First-principles data

We ran r2SCAN+rVV10 on a loss peak (mostly the O-H stretch of weakly hydrogen-bonded OH bonded to Si; the higher in wavenumber of 2 such) in the infrared difference spectrum (after less before, reacting groups only, field normal to the surface, 20 cm-1 line width) of the step O-H* + InMe3 → O-InMe2* + CH4 on (101) surface of α-cristobalite SiO<sub>2</sub> with 4.9 Q³ silanols/nm² (cell area 1.6 nm²) (remark: not checked against measurements; the product may have lower forms) and found that its infrared intensity lost (per cell, as that of one line of the same height) is 8.9 km/mol.